Simulation summary

1. orthorhombic SrGaAlTe2S2 (Pnc2, no. 30): r²SCAN+D3(BJ)-ATM (remark: doubtful) hole mass (harmonic mean over directions) 0.991 m_e
2. rhombohedral BaCdO2 (R-3m, no. 166): vdW-DF-cx hole mass (harmonic mean over directions) 0.918 m_e